Calculated properties

## Ca8N4S (space group #216)
r2SCAN meta-GGA results
remark: signs depend on the cell's orientation
d14 coefficient: -16.9 pC/N

## Sr2InGaO5 (space group #36)
r2SCAN meta-GGA results
remark: signs depend on the cell's orientation
d15 coefficient: 5.1 pC/N
d24 coefficient: -4.0 pC/N
d31 coefficient: 0.4 pC/N
d32 coefficient: -4.4 pC/N
d33 coefficient: 7.8 pC/N